amorphous InGaZnO_x (In/Ga/Zn molar ratio 1/3/6), O atom (bonded to 2 Ga and 1 Zn at 1.81 to 2.03 Å), no defects, quench #4 by r²SCAN (remark: such values missed their lab check; a learned potential made the glass) -> quadrupole coupling C_Q of ¹⁷O 5.75 MHz, field-gradient asymmetry η 0.78
vacancy-compensated Nd-doped HfO2 (monoclinic, P21/c) with 6.25% Nd on cation sites and 1.56% vacancies on O sites, Hf30Nd2O63 SQS supercell, one configuration, matched to the polar phase's (001) plane at -2% biaxial strain, own lowest-energy orientation by r2SCAN+rVV10 -> volume per cation site 33.69 Å³, mean in-plane stress (positive if tensile) -9.5 GPa
reaction Si(OH)2(OSiH3)(CH2CH3) + HF → SiF(OH)2(CH2CH3) + SiH3(OH) in aqueous solution, 1 mol dm⁻³ in pure water, undissociated forms, no explicit solvent by PBE0-D3(BJ)/SMD//B3LYP-D4 (remark: checked against only a few measurements; the continuum hydrates HF too weakly) -> Gibbs energy of reaction at 25 °C -30.0 kJ/mol
polar orthorhombic (Pca21) ZrO2 with Ta on 6.25% of the cation sites and N on 3.12% of the anion sites, stress-free, one quasi-random Zr30Ta2O62N2 cell, single domain, axis 1 the long one and 3 along the polarization as counted from fluorite by r2SCAN+rVV10 (remark: not checked against measurements) -> piezoelectric constant e33 -1.63 C/m², piezoelectric constant e31 -1.95 C/m², piezoelectric constant e32 -2.01 C/m², piezoelectric constant e15 -0.33 C/m², piezoelectric constant e24 0.78 C/m²
cubic Y2O3 [Ia-3], interstitial H, charge -1, C3 symmetry, local vibrational mode: the highest of 2, 2-fold degenerate by RPBE at r2SCAN's lattice -> harmonic wavenumber 1111 cm-1
shorted FeCAP made of (001)-oriented Pca21 Hf0.5Zr0.5O2 and Mo(110) electrodes, 8 cation planes thick, ordered alloy, at +1% biaxial strain, bcc Mo strained to fit the film, abrupt single-domain model, polarization counted from cubic fluorite, planes counted from the interface that the polarization points away from by r2SCAN+rVV10 (remark: not checked against measurements) -> mean cation Bader charge in cation plane 7 2.66 e, mean cation Bader charge in cation plane 8 2.28 e
tetragonal GeO2, vacant Ge site (Va_Ge), defect charge -2, spin quantum number 1, point symmetry close to -1 (C_i) by r2SCAN on HSE06 geometries -> net spin on all the Ge atoms -0.04 electrons, net spin on all the O atoms 2.04 electrons
BN(C(CH3)(NCH3))(CH3)* → Me-amd* + B* on Ru(0001), Me-amd: N,N'-dimethylacetamidinate by rev-vdW-DF2 (remark: not checked against measurements) -> reaction energy (each species adsorbed separately) 0.62 eV
InGaZnO4 in the amorphous phase, O atom (neighbours Ga at 1.86 Å (which has 5 O), Zn at 1.93 Å (4 O), Zn at 1.98 Å (5 O)), non-defective cell, melt-quench realization 6, spectrum broadened by 1 eV, photon energies calibrated using the experimental ZnO peak by r2SCAN with a full core hole (remark: such values missed their lab check; a learned potential made the glass) -> onset of the O K-edge absorption (where the cross-section reaches 0.25 Mb) 531.86 eV, centroid of the O K-edge absorption (over 528 to 548 eV) 538.58 eV, peak energy of the O K-edge absorption (1st of 3 peaks) 534.2 eV, peak energy of the O K-edge absorption (2nd of 3 peaks) 540.2 eV, peak energy of the O K-edge absorption (3rd of 3 peaks) 545.8 eV
single gas-phase pair of neutral Ag and Cs atoms, spin-polarized (unrestricted), lowest state found by scalar-relativistic r2SCAN -> expectation value of S² (1.4 Å apart) 0.00, expectation value of S² (1.5 Å apart) 0.00, expectation value of S² (1.6 Å apart) 0.00, expectation value of S² (1.8 Å apart) 0.00, expectation value of S² (2 Å apart) 0.00, expectation value of S² (2.2 Å apart) 0.00
reaction cyclo[CH2CHCHCHCHCH]* → C6H6* + H* on Al-terminated γ-TiAl(110) by harmonic transition-state theory on optB88-vdW//rev-vdW-DF2 (remark: the same calculation in rev-vdW-DF2 missed its lab check on barriers) -> log10 of the forward rate constant in s⁻¹ (200 °C) 6.7, log10 of the forward rate constant in s⁻¹ (300 °C) 7.9, log10 of the forward rate constant in s⁻¹ (400 °C) 8.8, log10 of the backward rate constant in s⁻¹ (300 °C, per site at unit coverages) -1.7
initially bare Si(100), with buckled dimers (p(2×2)), after adsorbing 13.5 Cl per nm², 1.18 nm² cell by r2SCAN+rVV10 (remark: a rebuilt layer, which a real surface needn't reach; from a provisional projection) -> mean ICOHP of the intact back bonds to Si before the modification (surface Si bonded to 1 Cl of the added atoms) -5.30 eV, mean ICOHP of the intact back bonds to Si after the modification (surface Si bonded to 1 Cl of the added atoms) -5.45 eV